Sc3Ru3Ge2As [P-62m, #189] | r²SCAN | absorption of a small sphere in water (400 to 700 nm) 11 μm²/μm³ | absorption of a small sphere in water (700 to 1350 nm) 5.2 μm²/μm³
NiRhZnAl [F-43m, #216] | r²SCAN | permittivity at 633 nm (ε1) -3.0 | permittivity at 633 nm (ε2) 15
Y2Co2Ga [Immm, #71] | r²SCAN | interband ε2 (3 eV) 13 | interband ε2 (5 eV) 6.9
Rb4Dy3ScSe8 [R-3m, #166] | r²SCAN+rVV10 | energy of formation -1.99 eV per atom
NbMnCoGa [I-4m2] | r²SCAN | shear modulus 74.7 GPa | Young's modulus 191 GPa | Poisson ratio 0.28 | density 8.42 g/cm³ | hydrostatic bulk modulus 147 GPa | universal anisotropy index 1.0
SrNpIrO6 [P-31c, #163] | r²SCAN shifted to the HSE06 gap | refractive index at 589 nm (across c) 2.93 | refractive index at 589 nm (along c) 2.10
Rb2AgBr3Cl [Amm2] | r²SCAN+rVV10 | volume 35.3 Å³ per atom
CuSnOS [P4/nmm] | r²SCAN+rVV10 | field gradient Vzz (Cu) -0.32 ×10²¹ V/m² | field gradient's asymmetry (Cu) 0.00 | quadrupole coupling size (Cu) 1.71 MHz | highest NQR line (Cu) 0.857 MHz | field gradient Vzz (Sn) -25.7 ×10²¹ V/m² | field gradient's asymmetry (Sn) 0.00